[r2SCAN+rVV10] hydrogen-passivated silicon (001) 2×1 surface at +1.5% strain parallel to the surface, reaction SiH2(g) + H* → SiH3* (insertion in a surface bond) at a surface Si atom, surface cell area 2.44 nm² (remark: a structure isn't fully relaxed): ZPE correction to the reaction energy, separated reactants → product = 0.15 eV